Crystal	Symmetry	Case	Functional	Result
4H-SiC	P6_3mc	carbon interstitial, 4H polytype, charge -2, C1 symmetry, atom: the defect's C, with 1 C and 3 Si as neighbours	r²SCAN	on-site force constant (stiffest axis, with all other atoms held) 59.0 eV/Å²; on-site force constant (middle axis, with all other atoms held) 27.7 eV/Å²; on-site force constant (softest axis, with all other atoms held) 7.54 eV/Å²
Si	-	pair made of a hydrogen interstitial defect and a hydrogen interstitial defect, charge 0, nearly D2d symmetry, atom: one of the defect's two H, with 1 H as neighbours	r²SCAN	on-site force constant (stiffest axis, with all other atoms held) 27.4 eV/Å²; on-site force constant (middle axis, with all other atoms held) 1.29 eV/Å²; on-site force constant (softest axis, with all other atoms held) 0.83 eV/Å²; harmonic zero-point energy with H less that with D 56 meV